First-principles data

Compound & Space group & System & Method & Remark & Result \\
\hline
amorphous SiO$_2$ surface with an OH density of 4.1 nm⁻² & - & reaction O-H* + MoCl5 → O-MoCl4* + HCl at a full inhibitor layer of butylphosphonic acid (bound by BuPO3H2 + OH* → PC4H10O3* + H2O; 3.4 per nm²), 1.45 nm² cell & optB88-vdW//r2SCAN+rVV10 & not checked against measurements; one patch of a glass that a learned potential made; the slab has a lower form & ΔE$_{rxn}$ (separated reactants → separated products) 0.51 eV \\
Si + Sb system (two neutral atoms in free space) & - & lowest electronic state found, head-on collision, by centre-of-mass energy & scalar-relativistic r2SCAN & not checked against measurements & distance of closest approach r$_0$ at E = 1000 eV 0.553 Å \\
ZrO$_2$ (zirconium dioxide) & P4$_2$/nmc & H$_{\mathrm{O}}$ & DD-RSH-CAM & the carriers may be the host's own; this method missed its lab check & (+3/+1) charge transition level above the VBM 3.98 eV; (+3/+1) charge transition level below the CBM 2.68 eV; (+1/−1) charge transition level above the VBM 5.74 eV; (+1/−1) charge transition level below the CBM 0.93 eV \\
COF$_2$ + F⁺ + 2e⁻ channel in the electron ionization of gas-phase CF$_3$O & - & parent molecule: trifluoromethoxy radical & CCSD(T)//ωB97X-D3(BJ) & not checked against measurements & thermodynamic energy threshold E$_{thr}$ at 0 K 18.33 eV \\
bare Rh(111) slab & - & reaction aniline → C6H6N* + H* (by C-H scission), 0.99 nm² cell & r2SCAN+rVV10 & r2SCAN+rVV10's magnetism here may be an artefact & C–H separation at the saddle point for the bond that breaks 1.71 Å; TS imaginary frequency (lower bound) 829 cm-1 \\
reaction cyclo[C(CH)CHCHCHCH]* → cyclo[CCHCHCHCH]* + CH* on Ni-terminated δ-Ni2Si(100) (axes b < a < c) & - & - & harmonic transition-state theory on RPBE//rev-vdW-DF2 & - & log10(k$_f$/s⁻¹) at 200 °C -8.5; log10(k$_f$/s⁻¹) at 300 °C -4.7; log10(k$_f$/s⁻¹) at 400 °C -2.1; log10 of the backward rate constant in site⁻¹ s⁻¹ at 300 °C and unit coverages 3.8 \\
gas-phase dissociative ionization e⁻ + GeMe3(NCO) → GeMe3 + NCO⁺ + 2 e⁻ & - & - & r2SCAN-D4//ωB97X-D3(BJ) & not checked against measurements & thermodynamic energy threshold E$_{thr}$ at 0 K 16.10 eV \\
amorphous In2O3 & - & O atom (bonded to 4 In; to 3 In without the defect; 2.86 Å from the defect) at interstitial H (charge -1; as H on metal; nearest metals In at 1.9 Å, In at 2.0 Å, In at 2.8 Å, In at 2.8 Å and In at 3.3 Å) & HSE06 on r2SCAN geometries & such values missed their lab check; a learned potential made the glass; usually not the lowest form at this charge & ¹⁷O NMR quadrupolar coupling parameter C_Q -3.94 MHz \\
ε-dititanium nitride & P4$_2$/mnm & - & DFT-HSE06 & not checked against measurements & product of bulk resistivity and electron mean free path for current along a, with constant mean free path 21.0 ×10⁻¹⁶ Ω m²; product of bulk resistivity and electron mean free path for current along c, with constant mean free path 7.29 ×10⁻¹⁶ Ω m²; ρλ averaged over directions at constant λ 12.9 ×10⁻¹⁶ Ω m² \\
bare Cu(111) slab & - & reaction SiPh(OMe)3 → SiPh(OMe)2* + OMe* (SiPh(OMe)3 = trimethoxy(phenyl)silane), 1.48 nm² cell, gas at 10 Pa & transition-state theory on optB88-vdW//r2SCAN+rVV10 & r2SCAN+rVV10 missed its lab check on sticking probabilities & log10 of the forward rate constant from the adsorbed state (s⁻¹) at 250 °C 2.0 \\
He + Si system (two neutral atoms in free space) & - & lowest electronic state found, relative to the separate atoms & scalar-relativistic ωB97M-V & not checked against measurements & interatomic potential at 1.2 Å 3.647 eV; interatomic potential at 1.3 Å 2.443 eV; interatomic potential at 1.4 Å 1.684 eV; interatomic potential at 1.5 Å 1.186 eV; interatomic potential at 1.6 Å 0.846 eV; interatomic potential at 1.8 Å 0.432 eV \\
product complex of the gas-phase ligand exchange Pt(CH3)3Cp + AlH3 → PtH(CH3)2Cp + AlH2(CH3) & - & singlet & r2SCAN-D4//ωB97X-D3(BJ) & not checked against measurements & enthalpy relative to the separated reactants at 298 K -111.4 kJ/mol \\